Calculated properties

At the SevenNet-l3i5 (machine-learned potential) level, NiTiO3 [R32] (-4.5% biaxial strain in the (0001) plane) (remark: not the ground state) shows an energy difference ΔE with respect to the unstrained lattice of 40.02 meV atom⁻¹ and an average in-plane stress (tensile positive) of -14.45 GPa.

According to MGGAC, GeSiO4 [Cmmm] (on the lattice of SnSiO4) has a computed electronic band gap of 2.56 eV.

At the DFT (PBEsol) level, Ni3Au [Pm-3m] shows a DOS near EF (about ±0.2 eV) of 1.687 states/eV per atom, a mean Fermi velocity ⟨vF⟩ of 2.186 10⁵ m/s, a spin polarization near EF of -77.19 %, an isotropic shear modulus μ (Hill approximation) of 79.89 GPa, an isotropic Young's modulus in the Voigt–Reuss–Hill (VRH) scheme of 212.6 GPa and an elastic constant C11 of 274.9 GPa.

At the PET-OMAD-S (machine-learned potential) level, Ta2Nb7 [C2/m] shows a lowest optical phonon frequency at Γ (imaginary shown as negative) of 76.88 cm⁻¹.

At the PET-OMat-S (machine-learned potential) level, monoclinic Al1 B1 Mn1 [C2/m] shows a bulk modulus B0 of 155 GPa.

According to SOGGA, TaTiCo2 [Pmmm] (Pmmm order) (remark: doubtful) has a formation energy of -0.24 eV atom⁻¹.

According to EAM (force field), tetragonal Co6 Ni1 Pt1 [P4/nmm] has a lowest optical phonon frequency at Γ (imaginary shown as negative) of 64.65 cm⁻¹.

According to MACE-MPA-0 (machine-learned potential), tetragonal Ag4 Ge3 Sr1 [P4/mmm] has a lowest optical phonon frequency at Γ (imaginary shown as negative) of 39.60 cm⁻¹.

According to r2SCAN meta-GGA, Ta2CrOs [P4/mmm] has a mean atomic volume of 15.3 A^3/atom.

At the r2SCAN meta-GGA level, tetragonal Ag2 Mo1 Ni4 Ti1 [P4̄m2] shows a mean atomic volume of 13.5 A^3/atom.

At the r2SCAN meta-GGA level, tetragonal Ga1 Ge1 Na1 Se4 [I4̄] shows a mean atomic volume of 27.3 A^3/atom.

At the r2SCAN meta-GGA level, orthorhombic Be1 Hg1 Pb1 Se4 [Aem2] shows a ΔE vs. I4̄ order of 31.32 meV atom⁻¹.

At the PBE0 level, monoclinic Lu1 Se4 Ta1 [P2/c] shows a computed direct band gap of 1.874 eV and a median optical transition energy of 4.881 eV.

According to rVV10, orthorhombic Re1 S4 Se4 W3 [Imm2] has a mean atomic volume of 20.0 A^3/atom.

According to PBEsol+DMFT, orthorhombic Ag3 Cu1 Ru2 [Amm2] (-1.5% biaxial strain parallel to (001)) has a largest paramagnetic-state d-shell local moment at long times of 0.814 μ_B, a maximum short-time (τ = 0) d-shell moment of 1.719 μ_B and a quasiparticle mass renormalization of 1.750.

At the r2SCAN meta-GGA level, orthorhombic Al2 Cu4 Ni1 Ti1 [Pmmm] (-1% biaxial strain parallel to (010)) shows a lattice constant a of 3.429 Å, a b-axis length of 5.382 Å, a lattice parameter c of 5.449 Å, a calculated density of 6.848 g/cm3, a mean nearest-neighbour distance of 2.554 Å and a shortest Cu nearest-neighbour distance of 2.537 Å.

According to r2SCAN meta-GGA, MnOs4Co2Pd [I4/mmm] (remark: doubtful: it relaxed to a cell whose proportions differ from the given one's by over 8%) has a net magnetization of 0.98 μB/atom.

At the r2SCAN meta-GGA level, LuInC3N6 [R3] shows an absorption edge at α = 10 μm⁻¹ of 3.870 eV, a reflectivity at 589 nm of 12.70 %, a 589 nm refractive index of 2.107, an imaginary refractive index (589 nm) of 0.000, a 193 nm refractive index of 2.013 and an imaginary refractive index (193 nm) of 0.918.

At the HSE06+D3(BJ) level, monoclinic Bi1 Cu1 O2 [P2₁/m] shows a computed electronic band gap of 1.83 eV.

At the rev-vdW-DF2 level, trigonal Hf1 S6 V1 Zr1 [P3m1] (shear strain of +2.25% between the [112̄0] and [11̄00] directions) shows a net magnetization of 0.11 μB/atom.

At the GLLB-SC level, monoclinic Bi2 Ge2 Te5 [Cm] (-0.8% biaxial strain parallel to (100)) shows a computed electronic band gap of 0.59 eV.

At the r2SCAN meta-GGA level, Li6PO5Cl [F-43m] shows an absorption edge at α = 10 μm⁻¹ of 7.458 eV, a reflectivity at 589 nm of 5.916 %, a 589 nm refractive index of 1.643, an imaginary refractive index (589 nm) of 0.000, a 193 nm refractive index of 1.952 and an imaginary refractive index (193 nm) of 0.020.

According to r2SCAN meta-GGA, orthorhombic Cd6 S1 Se2 Te3 [Pmm2] has a mean atomic volume of 31.3 A^3/atom.

According to PBEsol+D3(BJ), monoclinic As5 Ga1 [Cc] (under an applied pressure of 6 GPa) has a DOS near EF (about ±0.4 eV) of 0.310 states/eV per atom.

At the DFT (PBEsol) level, Nb2Au4Cd3 [P-3m1] shows a DOS near EF (about ±0.2 eV) of 0.600 states/eV per atom, an isotropic shear modulus μ (Hill approximation) of 33.59 GPa, an isotropic Young's modulus in the Voigt–Reuss–Hill (VRH) scheme of 93.47 GPa, an elastic constant C11 of 233.2 GPa, an elastic constant C12 of 122.3 GPa and an elastic constant C13 of 95.58 GPa.

At the DFT (PBEsol) level, tetragonal ordered Sr₂Zn₀.₅Cd₀.₅Si₂OS₆ [P4̄] (+1% [100] uniaxial strain) shows a mean atomic volume of 22.4 A^3/atom.

According to SCAN, Lu2TaNbO8 [P2] (remark: doubtful: it includes the strain energy of another functional's geometry) has a formation energy of -3.52 eV atom⁻¹.

According to HSE06 hybrid DFT, K3TaSeTe3 [Cm] (Cm order with 44% unlike pairs) has a formation energy of -0.98 eV atom⁻¹.

At the r2SCAN+D3(BJ) level, trigonal Se2 Sn1 Zn1 [P3m1] (under an applied pressure of 6 GPa) (remark: doubtful: the gap is so narrow that the bands may be crossed or inverted) shows a computed direct band gap of 0.530 eV.

According to DFT (PBEsol), orthorhombic Co1 Mn1 Pt1 V1 [Pmmm] (remark: doubtful) has a formation energy of -0.34 eV atom⁻¹.

According to r2SCAN meta-GGA, rhombohedral manganese(III) oxide [R3̄] (remark: doubtful: it includes the strain energy of another functional's geometry) has a formation energy of -1.81 eV atom⁻¹. When Mn2O3 (phase not stated) is measured, the formation enthalpy is -959 kJ/mol, or -1.988 eV/atom (298 K).

At the DFT (PBEsol) level, orthorhombic Fe4 Ga1 Os2 Sn1 [Amm2] (+2.4% biaxial strain parallel to (010)) shows a net magnetization of 1.26 μB/atom.